Simulation summary

[DFT-r2SCAN] baddeleyite (ZrO2), Se_O, on O bonded to 3 Zr at 2.09 Å on average, magnetization 0 μB per cell at charge +4 and 1 μB per cell at charge +3, not the lowest-energy form at charge +4 (remark: it has rearranged away from the named sites; one charge is never the lowest (negative U); such barriers missed their lab check, and real ones can be far lower): classical barrier for electron capture at charge state +4 (configuration-coordinate diagram) = 0.96 eV, Eb (Marcus), electron capture, q = +4 = 0.28 eV
[HSE06 ΔSCF on r2SCAN+rVV10 geometries] clean AlN(10-10) slab, surface Al atom (bonded to 4 N; level with the adsorbate-free surface's top heavy atom) beside reacted F2 (split into 2 × F (on Al)), adsorbed at a surface density of 1.08 × 10¹⁴ per cm² (remark: its lab check passed, but had no case like this; its calibration, in a metal, may not carry over; other products may be lower): Al 2p3/2 BE (vs. E_vac of the adsorbate-free surface, one-point calibration to experiment) = 77.75 eV
[rev-vdW-DF2//r2SCAN+rVV10] α-PdCl2(110), reaction Pd* + Cl* + C2H6(g) → Pd(C2H5)* + HCl(g) at a top Pd atom (originally bonded to 4 Cl), 1.55 nm² cell (remark: not checked against measurements): energy of reaction for ligand uptake = 1.60 eV
[TASK on r2SCAN geometries] Cl-doped ZnTe (F-43m, 5.6×10²⁰ cm⁻³, 3.12% of Te sites substituted), periodically repeated neutral impurity, at the pure host's r2SCAN+rVV10 lattice constants, SOC not included (remark: not checked against measurements): dopant-induced shift of the lowest CBM sublevel = -0.361 eV, spectral weight carried by the lowest level arising from the conduction-band-edge splitting = 58 %, E(2nd-lowest split CBM level, doped) − E_CBM(undoped) = 0.104 eV, unfolded spectral weight of the second-lowest component of the split conduction band minimum = 37 %
[r2SCAN+rVV10] bare Al(111), S atom (in F3S, which has no bond to the surface; bonded to 3 F) of reacted SF6 (split into F3S (with no bond to the surface) and 3 × F (on Al)), coverage 0.91 per nm² (remark: other products may be lower): shortest S–F bond length = 1.57 Å, longest S–F bond length = 1.68 Å, z − z(top heavy atom of the adsorbate-free surface) = 2.9 Å
[r2SCAN+rVV10] alpha-cristobalite SiO2 (101) surface carrying 4.9 × 10¹⁴ single silanols/cm², band of the free O-H stretch of hydrogen-bonded OH2 bonded to Mg (one mode per cell) at the reacting site before the step Mg-O-H* + Hf(NMe2)4 → Mg-O-Hf(NMe2)3* + HNMe2 (earlier: MgCp2 binds at O-H and loses Cp as CpH, then H2O replaces the grafted group's Cp with OH, releasing CpH), computational cell 1.6 nm² in area (remark: such values missed their lab check in r2SCAN+rVV10; other bonds also changed, which the equation doesn't show): ω_harm = 3831 cm^-1, harmonic vibrational frequency upon H-to-D isotopic substitution = 2791 cm^-1
[DFT-r2SCAN] amorphous In-Ga-Zn oxide (In:Ga:Zn = 2:1:3), O atom (bonded to 1 In and 3 Zn; 3.08 Å from the defect) at interstitial H (charge -1; as a hydroxyl; nearest metals Zn at 2.3 Å, Zn at 2.3 Å, Zn at 2.5 Å, Zn at 2.6 Å and Zn at 2.8 Å) (remark: not checked against measurements; a learned potential made the glass; metals trap two of the electrons, and in HSE06 such forms are almost never as stable as charge +1; includes a lasting rearrangement of the glass; without the cell's charged background, about 0.2 eV higher per unit of positive charge; with the core hole its sign may differ): ΔEB(O 1s, initial state) with respect to the pristine-film O average = 0.31 eV, initial-state ΔBE(O 1s) vs. the same atom without the defect = -0.20 eV
[B3LYP-D4/C-PCM] the second transition state in the aqueous cleavage of the Si-O bond of Si(OH)F2-OSiH3 (a cluster model of SiO2) by OH⁻, 6 further explicit waters, etchant at 1 mol/L, associative path; at this point: 3 H transfers: d(Si–O) for the bond to the leaving group = 1.656 Å, magnitude of the unstable-mode frequency = 925 cm^-1
[DFT-r2SCAN] amorphous multicomponent oxide with In, Ga and Zn cations in a mole ratio of 1:1:4, O atom (bonded to 2 In and 2 Zn; 2.97 Å from the defect) at an O vacancy (charge 0; the missing O was bonded to 2 In and 2 Zn; nearest metals In at 1.5 Å, Zn at 1.8 Å, Zn at 2.2 Å, Ga at 3.0 Å and In at 3.1 Å) (remark: such values missed their lab check; a learned potential made the glass): electric quadrupole coupling constant C_Q of the O-17 nucleus = 2.68 MHz, electric-field-gradient (EFG) asymmetry η = 0.37
[DFT-PBEsol] Hf-site co-substituted SrHfO3 perovskite (1 In + 1 Nb, 8-f.u. cell), lowest-energy ordering found, stress-free, P-1 symmetry, pseudocubic a ≤ b ≤ c, single-domain clamped crystal at 0 K (remark: not checked against measurements): εr along a between E = −1 and +1 MV/cm = 38.9, dielectric polarisation induced along a by a 1 MV cm⁻¹ field = 3.36 μC cm⁻², stored energy density ∫E dP from 0 to 1 MV/cm along a = 1.66 J/cm³
[DFT-r2SCAN] Co [Fm-3m, no. 225], interstitial-interstitial H–O complex, separated by 3.56 Å, 1 host atom adjacent to both, 6 Co around H, 6 Co around O, 108-site supercell (remark: not checked against measurements; r2SCAN overstates cobalt's moment): binding energy Eb (positive values indicate an attractive interaction) = -0.057 eV
[DFT-PBEsol] clean Rh(111) surface, band of the symmetric Rh-Si stretch of Si bonded to three Rh (one mode per cell) at the reacting site after the step SiH3* → SiH2* + H* (earlier: SiH4 dissociates at its bond to H), computational cell 1.0 nm² in area (remark: two H had left the Si atom beforehand, which the equation doesn't show; the product may have lower forms): mean internuclear distance r of the bonds taking part in the stretch = 2.299 Å